Simulation summary

formula; symmetry; case; method; remark; ionization energy [eV]
PbSe2Zn; R3m, #160; 2D sheet, 4 layers; GGA-PBE; doubtful; 5.55